DFT results

When C substituting for N (site 2 of 6) in ScAl2N3 in Cm (16.7% C) is calculated with GGA-PBEsol (remark: doubtful), the net spin moment of the cell is 0.163 μB and the largest spin moment on one atom is 0.046 μB.

When a scandium substitutional on barium (12-fold site) in monoclinic Ba2Nb2O7 in P2_1 (1 in 8) is calculated with HSE06 (remark: doubtful), the net spin moment of the cell is 0.000 μB and the largest spin moment on one atom is 0.000 μB.

We ran mTASK on an yttrium substitutional on hafnium in monoclinic hafnium trisulfide in P2_1/m (1 in 8) and found that its net spin moment of the cell is 1 μB and its largest spin moment on one atom is 0.082 μB.

We ran SCAN+rVV10 on a nickel substitutional on gallium in wolframite-type gallium tantalate (25% Ni) (remark: doubtful: the run may have ended in a false, metastable or unconverged electronic or spin state) and found that its net spin moment of the cell is 3 μB and its largest spin moment on one atom is 1.946 μB.

We ran r2SCAN+rVV10 on Na substituting for Sr in Sr2SnO4 in P42/ncm (1 in 8) and found that its net spin moment of the cell is 1 μB and its largest spin moment on one atom is 0.220 μB.

When the neutral barium vacancy (11-fold site) in orthorhombic barium thiosilicate in Ama2 (28-atom cell) is calculated with PBEsol+SOC (remark: doubtful: the moment doesn't fit the electron count, so bands are partly filled on this k-mesh), the net spin moment of the cell is 0.999 μB, the largest spin moment on one atom is 0.292 μB and the largest orbital moment on one atom, in size is 0.004 μB.

We ran LDA on a neutral H interstitial in MgNiO3 in R-3 (40-atom cell) and found that its net spin moment of the cell is 1 μB and its largest spin moment on one atom is 0.708 μB.

We ran r2SCAN+D3(BJ) on a gold substitutional on germanium in tetragonal germanium(IV) sulfide in P4_2/nmc (1 in 8) and found that its net spin moment of the cell is 1 μB and its largest spin moment on one atom is 0.104 μB.

We ran Hartree-Fock on a copper substitutional on cadmium in tetragonal cadmium indate in I4_1/amd (1 in 4) and found that its net spin moment of the cell is 1 μB and its largest spin moment on one atom is 0.963 μB.

When a bismuth substitutional on copper in orthorhombic copper germanate in Pmma (1 in 6) is calculated with r2SCAN+rVV10 (remark: not the ground state; doubtful: two programs disagree under rVV10), the net spin moment of the cell is 4 μB and the largest spin moment on one atom is 0.657 μB.

We ran TASK on the neutral fluorine vacancy (site 2 of 3) in monoclinic KFeAgF6 in C2 (27-atom cell) and found that its net spin moment of the cell is 13 μB and its largest spin moment on one atom is 4.351 μB.

We ran HSE06 on a neutral aluminum interstitial in orthorhombic Ga4Al3As7 in Imm2 (28-atom cell) (remark: doubtful) and found that its net spin moment of the cell is 0.000 μB and its largest spin moment on one atom is 0.000 μB.

We ran GGA-PBEsol on a carbon substitutional on nitrogen (7-fold site) in monoclinic Li4Sr3Si2N6 in C2/m (1 in 18) and found that its net spin moment of the cell is 1 μB and its largest spin moment on one atom is 0.368 μB.

We ran HSE06 on a copper substitutional on magnesium (5-fold site) in tetragonal magnesium boron nitride in P4/mmm (1 in 24) (remark: doubtful) and found that its net spin moment of the cell is 1 μB.

We ran r²SCAN on an indium substitutional on silicon (site 1 of 3) in orthorhombic ordered Sn0.125Si0.875C in Fmm2 (1 in 14) (remark: doubtful) and found that its net spin moment of the cell is 0.278 μB and its largest spin moment on one atom is 0.054 μB.

When the neutral rubidium vacancy in tetragonal RbNiC2N2Br in I4/mmm (28-atom cell) is calculated with LDA+U, the net spin moment of the cell is 3.001 μB and the largest spin moment on one atom is 1.653 μB.

When Pb substituting for Ag (8-fold site) in Rb2Ag4S3 in C2/m (12.5% Pb) is calculated with r²SCAN (remark: doubtful), the net spin moment of the cell is 0.200 μB and the largest spin moment on one atom is 0.034 μB.

When the neutral magnesium vacancy in tetragonal MgZn5O6 in P-4m2 (48-atom cell) is calculated with GGA-PBEsol (remark: doubtful: the moment doesn't fit the electron count, so bands are partly filled on this k-mesh), the net spin moment of the cell is 1.551 μB and the largest spin moment on one atom is 0.280 μB.

We ran LDA on a phosphorus substitutional on oxygen (next to 2 Ba and 2 La) in orthorhombic BaLa2O4 in Cmcm (12.5% P) (remark: doubtful) and found that its net spin moment of the cell is 0.141 μB and its largest spin moment on one atom is 0.048 μB.

We ran vdW-DF2 on a boron substitutional on carbon in trigonal K2PtC6N6 in P-31m (1 in 18) and found that its net spin moment of the cell is 1 μB and its largest spin moment on one atom is 0.497 μB.

When a silver substitutional on magnesium in tetragonal Rb2MgMnF6 in P4/mmm (1 in 4) is calculated with GGA-PBEsol (remark: not the ground state), the net spin moment of the cell is 19 μB and the largest spin moment on one atom is 4.015 μB.

When a zinc substitutional on copper (site 1 of 2) in tetragonal Sc4CoCu3 in P4/mmm (1 in 12) is calculated with GGA-PBEsol (remark: doubtful), the net spin moment of the cell is 1.372 μB.

We ran r²SCAN on a germanium substitutional on aluminum (next to 4 P) in orthorhombic ordered AlP0.75As0.25 in Pmm2 (1 in 16) (remark: doubtful: the moment doesn't fit the electron count, so bands are partly filled on this k-mesh) and found that its net spin moment of the cell is 0.783 μB and its largest spin moment on one atom is 0.112 μB.

When a tantalum substitutional on germanium in β-germanium(IV) nitride in P6_3/m (1 in 12) is calculated with GGA-PBEsol (remark: doubtful: the moment doesn't fit the electron count, so bands are partly filled on this k-mesh), the net spin moment of the cell is 0.600 μB and the largest spin moment on one atom is 0.149 μB.

We ran GGA-PBEsol on Ag substituting for Hf in cotunnite HfO2 in Pnma (12.5% Ag) and found that its net spin moment of the cell is 1 μB and its largest spin moment on one atom is 0.251 μB.

We ran r²SCAN on the neutral oxygen vacancy in monoclinic K2H2VOF5 in C2/c (44-atom cell) and found that its net spin moment of the cell is 8 μB and its largest spin moment on one atom is 1.622 μB.

We ran r²SCAN on a cadmium substitutional on titanium in lithium niobate-type magnesium metatitanate (1 in 8) and found that its net spin moment of the cell is 2 μB, its largest spin moment on one atom is 0.315 μB and its median energy of the optical transitions is 1.545 eV.

We ran r2SCAN+D3(BJ) on an arsenic substitutional on sulfur (next to 1 In, 2 Mg and 1 Sc) in orthorhombic MgScInS4 in Imma (1 in 16) and found that its net spin moment of the cell is 1 μB and its largest spin moment on one atom is 0.431 μB.

We ran HSE06 on a gallium substitutional on germanium in cubic TiMnCoGe in F-43m (1 in 8) (remark: doubtful) and found that its net spin moment of the cell is 0.250 μB and its largest spin moment on one atom is 0.045 μB.

When a germanium substitutional on oxygen in ceria (cerium dioxide) in Fm-3m (1 in 32) is calculated with GGA-PBEsol, the net spin moment of the cell is 4 μB and the largest spin moment on one atom is 0.281 μB.

When the neutral thallium vacancy (3-fold site) in monoclinic Tl2CuAsO4 in P2_1 (32-atom cell) is calculated with LDA, the net spin moment of the cell is 1 μB and the largest spin moment on one atom is 0.220 μB.

We ran r2SCAN+D3(BJ) on the neutral silicon vacancy (site 2 of 2) in monoclinic Mg3Y2Si3N8 in Pm (32-atom cell) and found that its net spin moment of the cell is 4 μB and its largest spin moment on one atom is 0.664 μB.